LAK run on NaInO2 (space group #166), [11-20] axis strained uniaxially by +1% finished: m_e* = 0.30 m₀
r2SCAN+D3(BJ) run on BaIn2Al2 (space group Imm2), +2.4% biaxial strain in the (001) plane finished: N(E) within ~0.2 eV of E_F = 0.291 states/eV per atom